Calculated properties

According to CCSD(T)//ωB97X-D3(BJ), the gas-phase oxidative addition W(CO)5 + SiH4 → WH(SiH3)(CO)5 (remark: the same calculation in ωB97M-V missed its lab check on transition metals' reaction enthalpies; the bond is only partly broken in the product) has a heat of reaction ΔH at 298 K of -94.4 kJ mol⁻¹.
According to ωB97M(2)//PBE0-D3(BJ), the gas-phase reaction Mo(CH2CHCH2)4 → Mo(CH2CHCH2)2(CH2CHCH) + CH3CHCH2 (remark: not checked against measurements) has a ΔH_rxn at 298 K of 173.0 kJ mol⁻¹.
At the ωB97M-V//ωB97X-D3(BJ) level, the reaction of TaF5 with HI to form TaF4I and HF in the gas phase (remark: this method missed its lab check on transition metals' reaction enthalpies) shows a heat of reaction ΔH at 298 K of 53.8 kJ mol⁻¹, a ΔG_rxn (100 °C, 1 bar) of 52.3 kJ mol⁻¹, a ΔG_rxn (200 °C, 1 bar) of 52.1 kJ mol⁻¹, a ΔG_rxn (300 °C, 1 bar) of 51.9 kJ mol⁻¹ and a ΔG_rxn (400 °C, 1 bar) of 51.7 kJ mol⁻¹.
According to RPBE//PBE0-D3(BJ), the gas-phase reaction MoF5 → MoF4 + F has a ΔH_rxn at 298 K of 408.1 kJ mol⁻¹.